First-principles data

With LDA (VWN), we obtain for Ga5Al3Co4 in P-43m (remark: doubtful: it includes the strain energy of another functional's geometry) an energy of mixing ΔE_mix (reference states: CoAl2 and CoGa2, both in space group Fm-3m) of -12.45 meV atom⁻¹.